First-principles data

Calculations on a V_N–O pair near the SiO₂/Al₀.₂₅Ga₀.₇₅N heterointerface on the polar faces (1.3 Å deep in Al₀.₂₅Ga₀.₇₅N, measured from interface 1, its cation face (0001) adjoining SiO₂) with HSE06 (remark: one site in one model) yield a net spin magnetic moment in charge state +1 of 0.00 Bohr magnetons, a closest-neighbor bond length of the O atom, to Al, charge state +1 of 1.908 Å and an IAO charge of the O atom, charge state +1 of -0.75 e.